DFT results

formula & symmetry & theory & ⟨d⟩ from the Y site to its 8 NNs [Å] \\
\hline
monoclinic NbYO4 & P2/c, monoclinic & r²SCAN & 2.362 \\